When a W-on-Nb substitution in ordered Ta0.75Nb0.25C [#221] (1 in 4) is calculated with DFT (PBE), the substitution energy is 1.57 eV.
When Tl substituting for Sn in SnGe5Si2 [P3m1] (1 in 4) is calculated with DFT (PBEsol) (remark: doubtful: it includes the strain energy of another functional's geometry), the substitution energy is 0.69 eV.